Computed values

Within r2SCAN, YInN2 [P21/m] (+3% (010) biaxial strain) is found to have a V/N of 14.3 A^3/atom.